DFT results

Q: What does RPBE give for SnPb₂CGe₂ (I-4m2, tetragonal)?
A: The formation energy from the elements is 0.7 eV/atom.

Task: estimate the r2SCAN result for LaLuIn₂O₆ (I-42m, tetragonal).
Answer: formation energy from the elements -2.6 eV/atom

Task: estimate the PBE+U result for Mg₂FeNb₂O₈ (C2/c, monoclinic).
Answer: formation energy from the elements -2.9 eV/atom

Q: What does PBE give for Mo2AgTe4 (Fd-3m) (remark: doubtful: it includes the strain energy of another functional's geometry)?
A: The formation energy from the elements is 0.1 eV/atom.

Task: estimate the PET-OMAD-S (machine-learned potential) result for Be₅Zn (P6/mmm, hexagonal).
Answer: formation energy from the elements 0.1 eV/atom

Q: What does PET-OMAD-S (machine-learned potential) give for Ge11Si (Cm)?
A: The formation energy from the elements is 0.0 eV/atom.

Task: estimate the MACE-MPA-0 (machine-learned potential) result for Rb₃Ca₂Cl₇ (I4/mmm, tetragonal).
Answer: formation energy from the elements -2.3 eV/atom

Task: estimate the PBE result for Ta2Nb3N5 (R-3m).
Answer: formation energy from the elements -0.9 eV/atom

Q: What does PBEsol give for HfMoZrNbO₈ (P2, monoclinic)?
A: The formation energy from the elements is -2.8 eV/atom.

Task: estimate the PBE result for V₄Ni₂B (Fd-3m, cubic).
Answer: formation energy from the elements -0.2 eV/atom

Q: What does PBE give for germanium carbide (Cm, monoclinic)?
A: The formation energy from the elements is 0.7 eV/atom.

Q: What does PET-OMat-S (machine-learned potential) give for a sheet of FeCl2?
A: The formation energy from the elements is -0.9 eV/atom.

Q: What does PBEsol give for cubic perovskite SRO (remark: not the ground state; doubtful: it includes the strain energy of another functional's geometry)?
A: The formation energy from the elements is -1.9 eV/atom.

Task: estimate the r2SCAN result for K₂AuF₄ (C2/m, monoclinic) (started as P2/c).
Answer: formation energy from the elements -2.1 eV/atom

Q: What does r2SCAN give for KLaRu₂O₆ (Amm2, orthorhombic)?
A: The formation energy from the elements is -1.8 eV/atom.

Task: estimate the PBEsol result for Ga₃AlAs₃Sb (Cm, monoclinic).
Answer: formation energy from the elements -0.3 eV/atom

Q: What does LDA give for PtTe (P42/mmc) (remark: doubtful: it includes the strain energy of another functional's geometry)?
A: The formation energy from the elements is -0.1 eV/atom.

Q: What does SevenNet-l3i5 (machine-learned potential) give for Ge4S7Se (R3m)?
A: The formation energy from the elements is -0.2 eV/atom.

Task: estimate the PBEsol result for Ni₄CuAl₃ (P4/mmm, tetragonal).
Answer: formation energy from the elements -0.5 eV/atom

Q: What does SevenNet-l3i5 (machine-learned potential) give for PbLiOF (P4/nmm, tetragonal)?
A: The formation energy from the elements is -1.7 eV/atom.

Q: What does r2SCAN give for LiCaP (P-62m, hexagonal)?
A: The formation energy from the elements is -1.2 eV/atom.

Q: What does PBE give for CaZrIn₃Sn₃ (P4mm, tetragonal)?
A: The formation energy from the elements is -0.3 eV/atom.

Q: What does PBE give for Mg₄CdSnO₆ (P-3m1, trigonal)?
A: The formation energy from the elements is -2.0 eV/atom.

Q: What does PW91 give for bismuth scandate (R3c, rhombohedral) (remark: doubtful: it includes the strain energy of another functional's geometry)?
A: The formation energy from the elements is -2.4 eV/atom.